Simulation summary

When a (11-20)-oriented surface of ordered AlAs₀.₅Sb₀.₅ [P3m1] (4.2 Å thick) is calculated with DFT-PBEsol, the surface energy σ is 0.54 J m⁻². We ran EAM (force field) on a (010)-oriented surface of Au₂Ag [Immm] (4.1 Å thick) and found that its surface energy σ is 1.03 J m⁻². We ran PET-OMAD-S (machine-learned potential) on ordered Rh₂Sb₀.₅As₀.₅ [R-3m] and found that its polycrystalline shear modulus in the Voigt-Reuss-Hill approximation is 57.97 GPa, its VRH-averaged elastic modulus E is 157.6 GPa, its elastic stiffness c11 is 256.0 GPa, its elastic stiffness c12 is 149.5 GPa, its elastic stiffness c13 is 154.1 GPa and its elastic stiffness c33 is 257.4 GPa. When a Sb-on-Si substitution (Sb_Si) (site 1 of 2) in ordered Ge₀.₂₅Si₀.₇₅O₂ [Cmmm] (1/6 substitution) is calculated with DFT-PBEsol (remark: doubtful), the energy of substitution is 7.14 eV. When a (101)-oriented surface of ThCr2Si2-type Zn₂BaP₂ (11.4 Å thick) is calculated with DFT-PBEsol, the mean NN distance is 2.570 Å, the film thickness (nucleus to nucleus) is 10.27 Å and the shortest interatomic distance is 2.308 Å. When W₂NbCN₂ [C2] is calculated with PET-OMAD-S (machine-learned potential) (remark: without LO-TO splitting), the highest phonon wavenumber at q = 0 (without LO–TO splitting) is 660 cm-1. When the (001) surface of Ti2VC3 [Immm] (13.5 Å film) is calculated with DFT (LDA) (remark: doubtful: it includes the strain energy of another functional's geometry), the surface energy σ is 4.09 J m⁻². When a neutral Pb monovacancy (V_Pb) (site 1 of 3) in Pb₃GeSi₃C₅ [P3m1] (36-atom simulation cell) is calculated with DFT (LDA) (remark: doubtful: the moment doesn't fit the electron count, so bands are partly filled on this k-mesh), the theoretical occupied-unoccupied gap is 0.000 eV. When PbNi₄Hf₄Si₃ [P-43m] is calculated with DFT-PBEsol, the V/N is 16.5 Å^3/atom. We ran EAM (force field) on AuMo₂ [P-3m1] and found that its V/N is 16.5 Å^3/atom. We ran DFT-HSE06 on the (11-20) surface of Al2AsBi [P3m1] (6.4 Å film) and found that its theoretical Eg^dir is 1.105 eV. We ran DFT-PBEsol on a (100)-oriented surface of ordered NiGe₀.₅Si₀.₅ [Pmn2₁] (10.2 Å thick) (remark: doubtful: it includes the strain energy of another functional's geometry) and found that its surface energy σ is 1.87 J m⁻².